First-principles data

## Si-I, Ge–Si defect pair (Ge(Si)–Siᵢ), charge +1, spin 1/2, about Cs symmetry, nucleus: Si with 3 Si at 2.37 to 2.39 Å and 1 Ge at 2.42 Å, 2.8 Å from the atom with the most spin
hybrid DFT (HSE06) results
remark: this charge is never the stable one; the isotropic part lacks core polarization
Fermi-contact hyperfine coupling a for silicon-29: -88.4 MHz
²⁹Si dipolar hyperfine coupling T (A∥ = a_iso + 2T): 0.47 MHz

## alpha-quartz SiO₂ (space group #154), C–C defect pair (C(O)–C(O)), charge +1, spin 1/2, about C1 symmetry, nucleus: Si with 3 O at 1.59 to 1.60 Å and 1 C at 1.88 Å, 3.08 Å from the atom with the most spin
hybrid DFT (HSE06) results
remark: this charge is never the stable one; the isotropic part lacks core polarization
Fermi-contact hyperfine coupling a for silicon-29: -87.7 MHz
²⁹Si dipolar hyperfine coupling T (A∥ = a_iso + 2T): -7.92 MHz

## 4H-SiC (space group #186), Ti–vacancy defect pair (Ti(Si)–Vac(Si)), 4H polytype, charge -2, spin 1, on the hexagonal site of Si and the quasi-cubic site of Si, about Cs symmetry, nucleus: Si with 4 C at 1.84 to 1.91 Å, 3.65 Å from the atom with the most spin
PBEsol on HSE06 geometries results
remark: the isotropic part lacks core polarization
Fermi-contact hyperfine coupling a for silicon-29: 9.32 MHz
²⁹Si dipolar hyperfine coupling T (A∥ = a_iso + 2T): 0.05 MHz

## β-Si₃N₄ (space group #176), Si-site Cr (Cr(Si)), charge +1, spin 1/2, about Cs symmetry, nucleus: Si with 4 N at 1.72 to 1.76 Å, 3.11 Å from the atom with the most spin, mean of 2 alike
PBEsol on HSE06 geometries results
remark: the isotropic part lacks core polarization
Fermi-contact hyperfine coupling a for silicon-29: -0.88 MHz
²⁹Si dipolar hyperfine coupling T (A∥ = a_iso + 2T): -0.49 MHz

## zinc-blende SiGe, P–vacancy defect pair (P(Si)–Vac(Si)), an ordered alloy, charge 0, spin 1/2, about C1 symmetry, nucleus: Si with 4 Ge at 2.40 to 2.49 Å, 5.81 Å from the atom with the most spin
PBEsol on HSE06 geometries results
remark: the ground state is unsure; the isotropic part lacks core polarization
Fermi-contact hyperfine coupling a for silicon-29: -20.2 MHz
²⁹Si dipolar hyperfine coupling T (A∥ = a_iso + 2T): -4.45 MHz